{"compound": "Rh(hfac)(CO)2 adsorbed on Rh(111) precovered with 2.5 CH3 per nm²", "system": "1.57 nm² cell, hfac: hexafluoroacetylacetonate", "method": "rev-vdW-DF2", "remark": "the search may have missed a lower arrangement of the layer", "Bader net charge Q_ads [e]": -1.10, "ΔΦ_ads [eV]": 0.80, "top harmonic vibrational frequency of the adsorbed species [cm-1]": 3054}